r2SCAN predicts that the (011) surface of Ag4Cd3Sn in Pmma has a specific surface energy of 0.67 J/m^2. r2SCAN predicts that the (001) surface of Gd2CoGa4Ge2 in I4/mmm has a specific surface energy of 0.87 J/m^2. r2SCANh gives Ag16ZrSi7S24 in P1 a volume per atom of 21.8 Å3/atom. r2SCAN gives dolomite-type BaTi(BO3)2 a r2SCAN high-frequency relative permittivity of 3.77. r2SCAN predicts that the (001) surface plane of Sc9O5Te5 in P4/n (remark: on the O side of (001), next to Sc) has a r2SCAN E_act for surface dissociation of H2 (gas-phase initial state) of 0.038 eV, a r²SCAN co-adsorption energy of adjacent H2 fragments of -1.48 eV and a transition-state (TS) energy for H2 splitting at the r2SCAN level of 0.04 eV. r2SCAN+rVV10 gives the (0001) surface plane of ScAl2B6 in P6/mmm a specific surface energy of 1.85 J/m^2. r2SCAN predicts that the (11-21) surface plane of ZrNiAl-type LaPtSn (remark: on the PtSn side of (11−21), O next to La, H to La and Pt) has a dissociation barrier of adsorbed H2O (r2SCAN) of 0.32 eV, a r²SCAN co-adsorption energy of adjacent H2O fragments of -1.62 eV and a transition-state (TS) energy for H2O splitting at the r2SCAN level of -0.566 eV. r2SCAN predicts that Y8Si11 in P-6m2 has a net spin moment of 0.00 μB per atom. r2SCAN predicts that Sc3C4 in P4/mnc has a volume per atom of 12.1 Å3/atom. r2SCAN gives B in an interstitial position in ZnBeGe2N4 in I-4 (remark: with the framework broken) a binding energy of a single interstitial B atom of -4.54 eV. r2SCAN predicts that the (110) surface plane of Sc2PdAg in Fm-3m has a work function φ of 3.60 eV. r2SCAN+U gives Cu16FeIn7O32 in C2 a bulk modulus B of 170 GPa.